Computed values

r²SCAN+rVV10 run on β-ZrF4 (100) facet, ligand transfer F* + SiHCl(CH3)2 → Cl* + SiHF(CH3)2, which hands Cl to a top Zr atom (originally bonded to 6 F), periodic surface cell, 1.54 nm² in area finished: product-state length of the new Cl-Zr bond = 2.32 Å